Computed values

HSE06 on r2SCAN geometries gives an extra Ru atom in amorphous GeO2 (charge +1, Fermi level at mid-gap, mean over cells' lowest sites) (remark: not checked against measurements; a learned potential made the glass) a solution energy (atomic Ru reference) of -3.75 eV.
LAK on r2SCAN geometries predicts that an O atom (bonded to 2 Ga; 2.62 Å from the defect) at an O vacancy holding two H (charge 0; as two H on metals; the missing O was bonded to 3 Ga; nearest metals Ga at 1.9 Å, Ga at 2.3 Å, Ga at 2.4 Å, Ga at 2.9 Å and Ga at 3.0 Å) in In-Ga-O in the amorphous phase (In:Ga at. ratio 1:2) (remark: such values missed their lab check; a learned potential made the glass) has a C_Q(¹⁷O) of -6.93 MHz.